First-principles data

Compound & Symmetry & System & Method & Remark & Result \\
\hline
MnRh$_{16}$Pt$_7$(10-1) slab & Cm & - & r2SCAN & - & surface energy 2.47 J/m2 \\
orthorhombic LaScO$_3$ & - & - & r²SCAN+rVV10 & - & DOS effective mass of electrons m$_{de}$ 1.40 m_0; hole density-of-states effective mass 4.00 m_0; minimum energy separation to the next conduction band for states near the CBM 0.24 eV; smallest principal value of the conduction-band effective mass tensor 1.23 m_0; heaviest principal electron mass 2.23 m_0; magnitude of the exchange splitting of the conduction band edge 0.00 eV \\
Zn$_2$Sn$_3$O$_8$ & P6$_3$mc & - & HSE06 & - & computed band-gap energy 3.29 eV \\
BaCu$_6$As$_2$(001) slab & P4/mmm & - & r2SCAN & - & work function Φ 1.35 eV \\
CuCd$_2$InS$_4$(111) slab & I-42m & - & r2SCAN & may be polar & surface energy 0.65 J/m2 \\
GeSeS & P21/c & V on Ge's site & the study of a defect in HSE06 (with r²SCAN+rVV10's lattice and size correction) & - & HSE06 donor charge transition level below the conduction band minimum 2.40 eV; defect acceptor charge transition level (CTL) relative to E$_V$ from the HSE06 hybrid functional 1.50 eV; min(E$_T$ − E$_V$, E$_C$ − E$_T$) for the deepest defect level in HSE06 1.23 eV \\
MnAl$_2$Si(10-10) slab & P6$_3$/mmc & - & r2SCAN & on (10−10), C next to Al, H to Mn & CH$_4$ dissociated-state energy with the fragments next to each other (r2SCAN meta-GGA) 0.58 eV \\
Y$_2$Te$_5$ & Cmcm & - & HSE06 & - & computed band-gap energy 0.00 eV \\
Ti$_2$SiAsTe$_2$ & P-4m2 & - & r2SCAN & - & density ρ 5.78 g/cm3; energy relative to competing phases 64 meV atom⁻¹; E$_{coh}$ 4.28 eV per atom; DOS at E$_F$ 0.33 per eV per atom \\
ScMgGa$_2$ & P4/mmm & - & r2SCAN & - & V/N 17.9 Å3/atom \\
BiSc$_3$S$_6$ & Pnma & - & r2SCAN & - & K$_0$ 61 GPa \\
Sc$_3$SiSe$_2$ & C2/c & - & r²SCAN+rVV10 & - & computed band-gap energy 0.00 eV \\
ErVO4 & I41/a & - & r²SCAN+rVV10 & - & density ρ 6.88 g/cm3; energy relative to competing phases 5 meV atom⁻¹ \\
RuRh$_8$ & I4/mmm & - & r2SCAN & - & K$_0$ 289 GPa \\
SrCu$_2$O$_2$ & I4$_1$/amd & - & HSE06 & - & net magnetization 0.00 μB per atom \\
Li$_5$GaGe$_2$O$_8$ & P2$_1$ & - & r2SCAN & - & formation energy of the most stable exchange antisite pair 0.17 eV \\
Ge$_7$F$_{16}$ & Cc & gap: HSE06 & the Bethe-Salpeter equation (on r²SCAN's bands) & - & BSE-calculated electron–hole binding energy of the lowest-lying spin-singlet exciton 1.267 eV; energy offset ΔE of the lowest optically bright exciton from the lowest singlet state 0.000 meV; energy difference ΔE between the first non-dark singlet state and the lowest singlet state 0.000 meV; total oscillator strength density of the lowest-lying bright exciton 0.19 per nm³; first bright exciton's oscillator strength in its most strongly absorbed polarisation 0.6 per nm³; singlet–triplet exchange splitting of the lowest exciton 1430.0 meV \\
SnGe3 & P-4m2 & - & r²SCAN+rVV10 & - & elongation of the equilibrium crystal habit 1; Wulff shape flatness 1.093; surface area fraction of the dominant form on the equilibrium crystal shape 30 %; mean specific surface energy of the Wulff polyhedron 1.01 J/m2; formation energy at a particle size of 5 nm 0.247 eV per atom; Wulff shape sphericity Ψ 0.97 \\
Hf$_8$SnTe$_7$Se$_{32}$ & C2/m & - & vdW-DF-cx & - & V/N 25.9 Å3/atom \\
GdCu4Hg & F-43m & (111) surface & r2SCAN & - & surface energy 1.40 J/m2 \\
Sn$_3$Si(001) slab & P-4m2 & - & r²SCAN+rVV10 & - & surface energy 0.86 J/m2 \\
La$_9$InTe$_{14}$(1-10) slab & P1 & - & r²SCAN+rVV10 & may be polar & surface energy 0.56 J/m2 \\
Ba$_2$PdH$_4$ & Pnma & - & r²SCAN+rVV10 & - & net magnetization 0.00 μB per atom \\
Ce3Cu3Sb4 & I-43d & - & r2SCAN & the magnetic order is undecided & maximum local magnetic moment 1.00 μ_B; magnetization 0.00 T \\
RbAu(SeO$_4$)$_2$(10-1) slab & C2/m & - & HSE06, as a correction to r²SCAN+rVV10 & - & HSE06 ionization potential 8.99 eV; depth of the HSE06 conduction band minimum below the vacuum level 5.87 eV \\
Rh2Pt7 & P-31m & - & r2SCAN & - & density ρ 19.24 g/cm3; energy relative to competing phases 10 meV atom⁻¹; E$_{coh}$ 5.64 eV per atom; DOS at E$_F$ 1.17 per eV per atom \\
HfCoSn & P-62m & - & r2SCAN & - & maximum local magnetic moment 1.24 μ_B; magnetization 0.00 T; absolute DOS spin polarization at E$_F$ 0.00 %; energy of the lowest non-ferromagnetic order relative to the ferromagnetic state -73 meV per magnetic atom \\
Pd$_3$Cu$_{13}$ & Amm2 & - & r2SCAN & - & K$_0$ 167 GPa \\
Y2Ni4Ga3 & Cmce & - & r2SCAN & - & formation energy -0.55 eV per atom \\
K$_2$MgMoO$_2$(AsO$_4$)$_2$ & P1 & - & HSE06 & - & computed band-gap energy 3.94 eV \\
LuIr2Si & I41/amd & - & r2SCAN & - & √⟨v_F²⟩ 3.62 10⁵ m/s; plasma energy along the a direction 3.00 eV; b-axis plasma frequency 3.00 eV; Drude plasma frequency for E ∥ c 2.01 eV \\
chalcopyrite BeSnAs2 & I-42d & - & the study of doping limits (r²SCAN+rVV10, against HSE06's band edges) & - & E$_{CBM}$ − E$_{pin}$ for n-type doping 0.11 eV; p-type doping limit above the VBM -0.40 eV \\